DFT (r2SCAN) gives NpCu4Al8 in I4/mmm a calculated E_gap of 0.00 eV.
DFT (r2SCAN) gives La3Fe2Ga9 in Immm a calculated E_gap of 0.00 eV.
DFT (r2SCAN) gives Sr3Pd2Sn4 in C2/m a calculated E_gap of 0.00 eV.
DFT (r2SCAN) predicts that tetragonal Ti5SiSb2 in I4/mcm, no. 140 has a calculated E_gap of 0.00 eV.
hybrid DFT (HSE06) gives trigonal CdGeTeO6 in P-31c, no. 163 a calculated E_gap of 3.84 eV.
r2SCAN+U gives tetragonal Mg30NiMnO32 in P4/mmm, no. 123 a calculated E_gap of 3.03 eV.
hybrid DFT (HSE06) predicts that Cs2Mo5O16 in C2/c has a calculated E_gap of 4.39 eV.
hybrid DFT (HSE06) predicts that rhombohedral Na4InIr3S8 in R-3m, no. 166 has a calculated E_gap of 2.21 eV.
hybrid DFT (HSE06) gives hexagonal La3RhPd2Sn3 in P-62m, no. 189 a calculated E_gap of 0.00 eV.
hybrid DFT (HSE06) predicts that monoclinic ZnSnSbAs in Cc, no. 9 has a calculated E_gap of 0.51 eV.
GW (G0W0 from r2SCAN) gives hexagonal scandium selenite in P63/m, no. 176 a calculated E_gap of 7.06 eV.
DFT (r2SCAN) predicts that Fe2Ni5Pt4 in C2/m has a calculated E_gap of 0.00 eV.
hybrid DFT (HSE06) predicts that KCdPuBr6 in P-31c has a calculated E_gap of 3.45 eV.
hybrid DFT (HSE06) gives cubic Rb4NaCr3Br12 in Im-3m, no. 229 a calculated E_gap of 0.00 eV.
hybrid DFT (HSE06) gives tetragonal KSr2Cr2F11 in I4/mmm, no. 139 a calculated E_gap of 5.96 eV.
hybrid DFT (HSE06) predicts that Tl2MnUCl8 in P2/m has a calculated E_gap of 2.62 eV.
hybrid DFT (HSE06) gives monoclinic C7H8BrNO2 in P21/c, no. 14 a calculated E_gap of 3.89 eV.
r2SCAN+U predicts that YbU(BO3)2 in R-3 has a calculated E_gap of 0.00 eV.
hybrid DFT (HSE06) predicts that monoclinic Na2CuF4 in P21/c, no. 14 has a calculated E_gap of 5.43 eV.
hybrid DFT (HSE06) gives tetragonal MgGa2Sn2 in P4/mbm, no. 127 a calculated E_gap of 0.00 eV.
DFT (r2SCAN) predicts that AuScO2 in R-3m has a calculated E_gap of 2.22 eV.
hybrid DFT (HSE06) predicts that C22H24S2 in P-1 has a calculated E_gap of 3.36 eV.
GW (G0W0 from r2SCAN) predicts that Sn2Ta2O7 in Fd-3m has a calculated E_gap of 2.64 eV.
r2SCAN+rVV10 gives triclinic C10H18O4Sn2 in P-1, no. 2 a calculated E_gap of 3.31 eV.